Task: estimate the vdW-DF-cx result for Ta<sub>2</sub>Mn [I4/mmm, #139].
Answer: theoretical E<sub>gap</sub> 0.00 eV

Q: What does r2SCAN meta-GGA give for Sc<sub>2</sub>Si<sub>3</sub> [Immm, #71] (same cell size and shape as Sc<sub>2</sub>Ge<sub>3</sub>)?
A: The DOS within ~0.2 eV of E<sub>F</sub> is 0.403 states/eV per atom.

Task: estimate the HSE06 hybrid DFT result for V<sub>11</sub>Co [Immm, #71] ([001] axis strained uniaxially by -1.2%).
Answer: DOS within ~0.4 eV of E<sub>F</sub> 0.836 states/eV per atom, E<sub>strain</sub> 1.035 meV per atom and uniaxial stress σ (positive in tension) -2.049 GPa

Task: estimate the DFT (PBEsol) result for CaRh<sub>3</sub>Ge<sub>2</sub> [P6/mmm, #191] ([0001] axis strained uniaxially by -3%).
Answer: volume 16.7 Å³ per atom

Task: estimate the DFT-LDA result for NiCo<sub>2</sub>Ge<sub>2</sub> [Pmma, #51].
Answer: DOS within ~0.2 eV of E<sub>F</sub> 0.695 states/eV per atom

Q: What does r2SCAN meta-GGA give for BeCN<sub>2</sub> [I-42d, #122] (-0.75% biaxial strain parallel to (001))?
A: The electron effective mass is 0.91 m₀.

Task: estimate the r2SCAN meta-GGA result for Ni<sub>4</sub>IrCu<sub>2</sub> [C2/m, #12].
Answer: mean Ir-site bond distance (CN = 12) 2.536 Å

Q: What does r2SCAN0 give for RbK4CuAs2 [R-3m]?
A: The theoretical E<sub>gap</sub> is 2.21 eV.